Ca5Se4Te in I4/m / hybrid DFT (HSE06) (remark: doubtful) / conduction-band effective mass 0.37 mₑ
CaYCuTe₃ in P2₁/m / DFT (r2SCAN) / conduction-band effective mass 0.38 mₑ
Ga2TeSe in Pnma, sheet, 1 layer / r²SCAN+rVV10 / conduction-band effective mass 0.19 mₑ
beryllium sulfide (BeS) in P3̄m1 / rev-vdW-DF2 / conduction-band effective mass 0.53 mₑ
Sr2SbBr in I41/amd / hybrid DFT (HSE06) (remark: doubtful) / conduction-band effective mass 0.39 mₑ
Au₂SiO₃ in Cc / DFT (PBEsol) / conduction-band effective mass 0.91 mₑ
Al₅P₂AsSb₂ in R3m / DFT (r2SCAN) / conduction-band effective mass 0.35 mₑ
BeZnSiGeAs₄ in I4̄ / DFT (PBEsol) / conduction-band effective mass 0.30 mₑ
BeZnS2 in Cm / BEEF-vdW (remark: doubtful) / conduction-band effective mass 0.43 mₑ
BeTlSbCl₆ in P3 / DFT-LDA / conduction-band effective mass 1.29 mₑ
LaYNb₂O₈ in I4̄ / optB88-vdW (remark: doubtful) / conduction-band effective mass 3.18 mₑ
Pb₂SnMgTeS₃ in P1̄ / DFT (r2SCAN) (remark: doubtful) / conduction-band effective mass 0.27 mₑ
Rb2MgSnTe4 in I-42m / DFT (PBEsol) / conduction-band effective mass 0.35 mₑ
LiNaPb₂Br₆ in R3 / DFT (r2SCAN) / conduction-band effective mass 1.10 mₑ
BaSr₂TaN₃ in Amm2 / hybrid DFT (HSE06) / conduction-band effective mass 0.70 mₑ
Cs2Ca2H2ClF3 in Fmmm / DFT (r2SCAN) / conduction-band effective mass 0.62 mₑ
In₂F₃ in C2/m / EV93 / conduction-band effective mass 0.68 mₑ
Zn₅Se₃Te₂ in R3m / DFT (r2SCAN) / conduction-band effective mass 0.12 mₑ
K2PbSnAs2 in P3m1 / DFT (PBEsol) / conduction-band effective mass 0.19 mₑ
RbKNaSb in F4̄3m / DFT (PBEsol) / conduction-band effective mass 0.09 mₑ
Cd₂ZnSeTe₂ in Cm / DFT-LDA / conduction-band effective mass 0.05 mₑ
CaMgSi2P4 in I-4 / optB88-vdW / conduction-band effective mass 0.26 mₑ
Cu2CdSiS4 in I-42m / DFT (PBEsol) / conduction-band effective mass 0.17 mₑ
CrPS₃Te in C2/m, two-dimensional crystal, 1-layer-thick film / r²SCAN+rVV10 / conduction-band effective mass 0.41 mₑ
Sr₆Co₂C₆P₅N in Pm / hybrid DFT (HSE06) / conduction-band effective mass 0.84 mₑ
Zr₂Pt₂GaBi in I4̄2d / MS0 / conduction-band effective mass 0.86 mₑ
Mg2Sn3O8 in C2/m / DFT (r2SCAN) / conduction-band effective mass 0.32 mₑ
Pb₃CdSSe₃ in Imm2, two-dimensional crystal, 1-layer-thick film / optB88-vdW / conduction-band effective mass 0.24 mₑ
Rb₂InBiBr₄Cl₂ in P1 / DFT (r2SCAN) / conduction-band effective mass 0.35 mₑ
BaAu₂SiSe₄ in I222 / DFT (PBEsol) / conduction-band effective mass 0.25 mₑ
Zn2In2O5 in R3m / PBEsol+D3 / conduction-band effective mass 0.14 mₑ
Cs₃TcO₄ in I4̄2m / SG4 / conduction-band effective mass 1.10 mₑ